| Crystal | Space group | Theory | Remark | Enthalpy of mixing ΔH_mix from the I4/mcm end members PbS2 and SnS2 [meV/atom] |
|---|---|---|---|---|
| SnPbS4 | I422 | LDA | doubtful: it includes the strain energy of another functional's geometry | 2.244 |